crystal, space group, system, theory, remark, result
iron cobalt silicide (Fe3Co4Si), "I4/mmm, #139", -, r²SCAN, -, calculated E_gap 0.00 eV
platinum telluride (Pt2Te), "P63/mmc, #194", (10-11) slab, r²SCAN, -, vacuum work function 4.81 eV
sodium molybdenum oxide (Na2MoO4), "Fddd, #70", (010) slab, r²SCAN, -, surface energy γ 0.16 J/m2
I1 Se1 Ti1, "P21/m, #11", -, r2SCAN+rVV10, -, cell volume per atom 27.1 Å^3/atom
rubidium strontium zirconium oxide (RbSr23Zr4O32), "Cmmm, #65", -, r2SCAN0, -, volumetric mass density 4.76 g/cm3; decomposition energy ΔE_d (compound minus competing phases) 54 meV/atom
O4 Sc1 Y1(010), "Cm, #8", -, r²SCAN, -, surface energy γ 1.37 J/m2
ordered AgAlTe1.5Se0.5, "C2, #5", -, a search for surface states (r2SCAN+rVV10), may differ on a face or cut of like energy, calculated band gap of the surface at the semilocal level 1.62 eV
Bi1 Ge38 I8 Sb7, "R3, #146", -, HSEsol, -, net spin moment 0.00 μB per atom
Tm2InTe, Cmcm, -, r²SCAN, -, E_form of the lowest-energy stoichiometric antisite pair 1.03 eV
Hg2SiS4, I-4, -, r2SCAN+rVV10, -, formation energy -0.46 eV/atom
ZnH2C4O4, "C2/c, #15", substitutional cobalt on the carbon site (Co(C)), "the study of a defect (r2SCAN, along one configuration coordinate)", -, full width at half height of the defect luminescence band at room temperature 0.67 eV; defect Huang-Rhys factor S 6.1
F36 Mn1 Mo3 O4 Sb4, "P1, #1", -, r2SCAN+U+rVV10, -, calculated minimum direct energy gap 1.41 eV
hafnium tin carbide (Hf5Sn2C3), "R-3m, #166", -, r²SCAN, -, net spin moment 0.00 μB per atom
cesium lithium titanium oxide (Cs2Li2TiO4), "P-1, #2", -, r²SCAN, -, volumetric mass density 4.24 g/cm3; decomposition energy ΔE_d (compound minus competing phases) -14 meV/atom; cohesion energy 4.71 eV/atom
Tl7AgSn8P8S32, P1, -, HSEsol, -, formation energy -0.42 eV/atom
GaAlN2, I-42d, -, r2SCAN+rVV10, -, volumetric mass density 4.78 g/cm3; decomposition energy ΔE_d (compound minus competing phases) 14 meV/atom; cohesion energy 5.27 eV/atom
lanthanum bismuth telluride (La4Bi2Te), "I-42d, #122", -, r²SCAN, -, volumetric mass density 7.76 g/cm3; decomposition energy ΔE_d (compound minus competing phases) 57 meV/atom; cohesion energy 4.47 eV/atom; N(E_F) 1.01 per eV per atom
α-MoB2(10-11), "P6/mmm, #191", -, r²SCAN, -, surface energy γ 0.97 J/m2
Zr2Ag intermetallic, "I4/mmm, #139", -, r2SCAN+rVV10, -, net spin moment 0.00 μB per atom
Nb6Ni7, R-3m, (0001) surface, RPBE, -, RPBE adsorption energy of CO -2.00 eV
Ca2Ta2O7, Fd-3m, (211) surface, r²SCAN, -, surface energy γ 1.95 J/m2
Ga3 In28 O48 Sb1(111), "P-1, #2", -, r²SCAN, -, surface energy γ 0.96 J/m2
Bi3Te2Se2, C2/m, -, r2SCAN+rVV10, -, net spin moment 0.00 μB per atom
CuSn2As3, Cc, (001) surface, r2SCAN+rVV10, -, surface energy γ 0.79 J/m2